Relaxed structures from a DFT study of atomic I adsorbed on Si-terminated IrSi(011) (axes b < a < c) precovered with 2.5 CH2CHCH2 per nm²

They can include metastable forms and reference structures, such as a clean host or a free molecule. Learned potentials proposed many of the starting structures, and made any amorphous part.

A slab (C12H20IIr48Si48), relaxed in rev-vdW-DF2 with the first 48 atoms held:
129
Lattice="13.176 0 0 -5.5698 11.9409 0 0 0 22.5" pbc="T T F"
Si 6.923 2.416 6
Si -0.296 2.818 6
Si 2.237 5.401 6
Si 8.194 5.803 6
Si -2.449 8.386 6
Si 3.507 8.788 6
Si 6.04 11.371 6
Si -1.179 11.774 6
Ir 0.398 0.6 6.788
Ir 4.62 2.107 6.788
Ir 8.888 3.585 6.788
Ir -0.066 5.092 6.788
Ir 4.201 6.571 6.788
Ir 8.423 8.078 6.788
Ir -0.485 9.556 6.788
Ir 3.737 11.063 6.788
Ir 6.696 0.194 7.05
Ir 10.963 1.672 7.05
Ir 2.009 3.179 7.05
Ir 6.277 4.657 7.05
Ir -2.677 6.164 7.05
Ir 1.59 7.643 7.05
Ir 5.812 9.15 7.05
Ir -3.096 10.628 7.05
Si 2.703 0.961 7.837
Si 8.66 1.364 7.837
Si 11.193 3.947 7.837
Si 3.973 4.349 7.837
Si 6.506 6.932 7.837
Si -0.713 7.334 7.837
Si 1.82 9.917 7.837
Si 7.777 10.319 7.837
Si 12.434 0.724 8.916
Si 5.215 1.126 8.916
Si 7.747 3.709 8.916
Si 0.528 4.111 8.916
Si 3.061 6.694 8.916
Si 9.018 7.096 8.916
Si -1.625 9.68 8.916
Si 4.331 10.082 8.916
Ir 10.131 0.415 9.704
Ir 1.222 1.894 9.704
Ir 5.444 3.401 9.704
Ir 9.712 4.879 9.704
Ir 0.758 6.386 9.704
Ir 5.025 7.864 9.704
Ir -3.929 9.371 9.704
Ir 0.339 10.849 9.704
Ir 7.51 1.494 9.919
Ir -1.368 2.958 9.882
Ir 7.116 5.941 9.891
Ir -1.856 7.459 9.918
Ir 2.426 8.928 9.932
Ir 6.626 10.448 9.925
Ir -2.254 11.914 9.878
Ir 2.838 4.502 9.971
Si 3.483 2.27 10.709
Si 9.535 2.63 10.671
Si -1.193 5.242 10.701
Si 4.847 5.629 10.707
Si 7.292 8.243 10.693
Si 0.146 8.607 10.687
Si 2.607 11.232 10.703
Si -4.527 11.591 10.661
Si 0.113 2.015 11.909
Si 6.025 2.411 11.881
Si 8.562 4.979 11.887
Si 1.351 5.377 11.858
Si 3.926 7.986 11.88
Si -3.314 8.384 11.871
Si -0.784 10.969 11.891
Si 5.165 11.365 11.887
Ir 10.937 1.744 12.483
Ir 6.233 4.725 12.499
Ir -2.639 6.161 12.526
Ir -3.121 10.692 12.47
Ir 6.77 0.213 12.571
Ir 8.303 2.734 12.628
Ir 2.085 3.182 12.62
Ir 7.93 7.207 12.647
Ir 1.58 7.7 12.565
Ir 5.896 9.155 12.597
Ir 7.437 11.694 12.621
Ir 4.108 1.214 12.662
Ir -0.579 4.22 12.691
Ir 3.627 5.735 12.732
Ir -1.045 8.709 12.654
Ir 3.236 10.19 12.666
Si 9.077 0.535 13.545
Si 1.818 0.864 13.549
Si 10.293 3.859 13.542
Si 8.207 9.493 13.54
Si 0.916 9.895 13.533
Si 4.383 3.502 13.575
Si -0.413 6.473 13.561
Si 5.683 6.857 13.564
C 6.833 0.17 14.819
C -2.673 6.146 14.772
C 6.007 9.076 14.85
C 2.179 3.049 14.867
H 9.751 6.912 15.009
H 6.118 0.959 15.084
I 2.307 6.766 15.055
H 5.168 9.72 15.145
C 1.607 1.685 15.249
H 1.532 3.884 15.16
C 10.06 4.745 15.206
C 7.372 9.643 15.25
C 0.78 10.719 15.239
C 8.26 0.528 15.265
C 3.637 3.28 15.311
C -1.275 6.554 15.255
C 5.798 7.621 15.289
H 0.525 1.744 15.454
H 8.987 4.72 15.456
H -0.284 10.731 15.53
H 7.318 10.716 15.5
H -1.259 7.586 15.646
H 8.308 1.532 15.717
H 6.671 7.218 15.83
H 4.05 2.413 15.851
H 3.744 4.178 15.94
H 4.908 7.494 15.919
H -0.865 5.878 16.021
H 3.114 11.74 15.976
H 2.113 1.205 16.102
H 10.634 4.342 16.056
H 7.839 9.103 16.09
H 1.37 10.265 16.051

A slab (C12H20IIr48Si48), relaxed in rev-vdW-DF2 with the first 48 atoms held:
129
Lattice="13.176 0 0 -5.5698 11.9409 0 0 0 22.5" pbc="T T F"
Si 6.923 2.416 6
Si -0.296 2.818 6
Si 2.237 5.401 6
Si 8.194 5.803 6
Si -2.449 8.386 6
Si 3.507 8.788 6
Si 6.04 11.371 6
Si -1.179 11.774 6
Ir 0.398 0.6 6.788
Ir 4.62 2.107 6.788
Ir 8.888 3.585 6.788
Ir -0.066 5.092 6.788
Ir 4.201 6.571 6.788
Ir 8.423 8.078 6.788
Ir -0.485 9.556 6.788
Ir 3.737 11.063 6.788
Ir 6.696 0.194 7.05
Ir 10.963 1.672 7.05
Ir 2.009 3.179 7.05
Ir 6.277 4.657 7.05
Ir -2.677 6.164 7.05
Ir 1.59 7.643 7.05
Ir 5.812 9.15 7.05
Ir -3.096 10.628 7.05
Si 2.703 0.961 7.837
Si 8.66 1.364 7.837
Si 11.193 3.947 7.837
Si 3.973 4.349 7.837
Si 6.506 6.932 7.837
Si -0.713 7.334 7.837
Si 1.82 9.917 7.837
Si 7.777 10.319 7.837
Si 12.434 0.724 8.916
Si 5.215 1.126 8.916
Si 7.747 3.709 8.916
Si 0.528 4.111 8.916
Si 3.061 6.694 8.916
Si 9.018 7.096 8.916
Si -1.625 9.68 8.916
Si 4.331 10.082 8.916
Ir 10.131 0.415 9.704
Ir 1.222 1.894 9.704
Ir 5.444 3.401 9.704
Ir 9.712 4.879 9.704
Ir 0.758 6.386 9.704
Ir 5.025 7.864 9.704
Ir -3.929 9.371 9.704
Ir 0.339 10.849 9.704
Ir 7.508 1.501 9.925
Ir -1.373 2.956 9.88
Ir 2.837 4.502 9.924
Ir 7.114 5.952 9.931
Ir -1.857 7.462 9.921
Ir 2.42 8.924 9.936
Ir 6.644 10.483 9.946
Ir -2.246 11.924 9.877
Si 3.49 2.27 10.703
Si 9.528 2.638 10.671
Si -1.197 5.245 10.7
Si 4.832 5.627 10.722
Si 7.299 8.25 10.681
Si 0.143 8.608 10.693
Si 2.592 11.238 10.703
Si -4.514 11.597 10.683
Si 0.071 1.97 11.917
Si 6.015 2.441 11.889
Si 8.576 4.997 11.881
Si 1.34 5.377 11.866
Si 3.873 7.97 11.867
Si -3.316 8.4 11.883
Si -0.786 10.984 11.89
Si 5.115 11.34 11.879
Ir -3.132 10.723 12.445
Ir 10.904 1.732 12.476
Ir 2.079 3.151 12.502
Ir -2.631 6.174 12.548
Ir 5.881 9.108 12.476
Ir 6.761 0.232 12.584
Ir 8.302 2.745 12.633
Ir 6.263 4.732 12.568
Ir 1.563 7.693 12.604
Ir 4.11 1.235 12.698
Ir -0.579 4.198 12.675
Ir 3.61 5.718 12.735
Ir 7.931 7.224 12.66
Ir -1.054 8.723 12.653
Ir 3.211 10.176 12.662
Ir 7.346 11.621 12.675
Si 9.059 0.527 13.548
Si 1.836 0.899 13.521
Si 10.301 3.856 13.541
Si 8.161 9.483 13.548
Si 0.901 9.9 13.542
Si 4.288 3.507 13.575
Si -0.4 6.462 13.553
Si 5.635 6.948 13.567
C 6.823 0.166 14.831
C 6.229 4.722 14.809
C -2.635 6.131 14.795
C 7.629 11.656 14.915
H 12.163 -0.001 15.146
H 6.102 0.947 15.1
H 7.215 4.311 15.056
I 2.411 6.772 15.08
H 9.773 6.872 15.053
C 10.152 4.712 15.228
C 0.776 10.713 15.249
C 8.251 0.524 15.272
C 1.048 0.773 15.251
C 5.104 3.78 15.265
C 6.084 6.183 15.259
C -1.237 6.568 15.254
C 7.966 10.221 15.308
H 0.581 1.746 15.472
H 9.116 4.668 15.598
H 7.054 6.602 15.578
H -1.228 7.615 15.604
H -0.283 10.724 15.558
H 8.303 1.532 15.715
H 5.506 2.84 15.674
H 7.121 9.73 15.816
H -4.303 10.141 15.925
H 4.432 4.227 16.014
H 10.812 4.299 16.008
H -0.813 5.924 16.04
H 1.379 10.253 16.048
H 3.106 11.74 15.985
H 1.741 0.499 16.061
H 5.354 6.324 16.071

A slab (C12H20IIr48Si48), relaxed in rev-vdW-DF2 with the first 48 atoms held:
129
Lattice="13.176 0 0 -5.5698 11.9409 0 0 0 22.5" pbc="T T F"
Si 6.923 2.416 6
Si -0.296 2.818 6
Si 2.237 5.401 6
Si 8.194 5.803 6
Si -2.449 8.386 6
Si 3.507 8.788 6
Si 6.04 11.371 6
Si -1.179 11.774 6
Ir 0.398 0.6 6.788
Ir 4.62 2.107 6.788
Ir 8.888 3.585 6.788
Ir -0.066 5.092 6.788
Ir 4.201 6.571 6.788
Ir 8.423 8.078 6.788
Ir -0.485 9.556 6.788
Ir 3.737 11.063 6.788
Ir 6.696 0.194 7.05
Ir 10.963 1.672 7.05
Ir 2.009 3.179 7.05
Ir 6.277 4.657 7.05
Ir -2.677 6.164 7.05
Ir 1.59 7.643 7.05
Ir 5.812 9.15 7.05
Ir -3.096 10.628 7.05
Si 2.703 0.961 7.837
Si 8.66 1.364 7.837
Si 11.193 3.947 7.837
Si 3.973 4.349 7.837
Si 6.506 6.932 7.837
Si -0.713 7.334 7.837
Si 1.82 9.917 7.837
Si 7.777 10.319 7.837
Si 12.434 0.724 8.916
Si 5.215 1.126 8.916
Si 7.747 3.709 8.916
Si 0.528 4.111 8.916
Si 3.061 6.694 8.916
Si 9.018 7.096 8.916
Si -1.625 9.68 8.916
Si 4.331 10.082 8.916
Ir 10.131 0.415 9.704
Ir 1.222 1.894 9.704
Ir 5.444 3.401 9.704
Ir 9.712 4.879 9.704
Ir 0.758 6.386 9.704
Ir 5.025 7.864 9.704
Ir -3.929 9.371 9.704
Ir 0.339 10.849 9.704
Ir 7.51 1.487 9.919
Ir -1.374 2.959 9.918
Ir 2.82 4.487 9.914
Ir 7.117 5.941 9.889
Ir -1.869 7.462 9.886
Ir 2.425 8.926 9.881
Ir 6.627 10.449 9.92
Ir 3.337 0.02 9.972
Si 3.501 2.312 10.701
Si 9.522 2.63 10.685
Si -1.198 5.262 10.676
Si 4.846 5.619 10.668
Si 7.292 8.237 10.701
Si 0.134 8.592 10.69
Si 2.615 11.216 10.694
Si -4.532 11.582 10.677
Si 0.093 1.995 11.881
Si 6.007 2.374 11.886
Si 8.551 4.977 11.898
Si 1.351 5.388 11.88
Si 3.9 7.987 11.897
Si -3.339 8.34 11.898
Si -0.815 10.884 11.876
Si 5.143 11.375 11.88
Ir 2.081 3.164 12.536
Ir 6.212 4.692 12.495
Ir -2.592 6.126 12.485
Ir 1.557 7.711 12.462
Ir -3.169 10.641 12.491
Ir 6.726 0.166 12.566
Ir 10.953 1.738 12.562
Ir 8.291 2.729 12.637
Ir -0.575 4.206 12.641
Ir 3.616 5.738 12.615
Ir 5.879 9.162 12.565
Ir 7.428 11.686 12.64
Ir 4.092 1.098 12.719
Ir 7.898 7.166 12.662
Ir -1.07 8.669 12.693
Ir 3.212 10.175 12.67
Si 9.007 0.521 13.504
Si 4.324 3.538 13.535
Si 10.247 3.94 13.543
Si -0.361 6.472 13.528
Si 5.614 6.841 13.542
Si 1.785 0.862 13.562
Si 8.174 9.442 13.562
Si 0.918 9.798 13.561
C 6.214 0.148 14.727
C 4.822 0.675 14.751
C 10.854 1.761 14.813
C 2.058 3.156 14.771
C 5.91 9.089 14.81
H 1.271 3.884 15.005
H 11.854 1.408 15.089
H 5.182 9.865 15.074
H -1.475 11.85 15.057
C 9.758 0.773 15.228
H 6.914 0.856 15.188
C 1.676 1.745 15.241
C 3.433 3.671 15.22
C 5.434 7.694 15.226
C 0.823 10.651 15.248
C 10.608 3.209 15.258
C 7.33 9.457 15.269
H 4.733 1.562 15.384
H 3.381 4.747 15.461
H 4.367 7.698 15.504
H 0.651 1.725 15.644
H 4.614 11.767 15.597
H -1.663 3.678 15.675
H 7.371 10.472 15.7
H 1.791 10.53 15.762
H 0.02 10.32 15.924
H 9.081 1.171 16.001
H 2.35 1.338 16.011
H 9.79 3.307 15.99
I -0.025 6.457 16.037
H 6.016 7.252 16.05
H 7.749 8.746 15.997
H 3.84 3.15 16.1
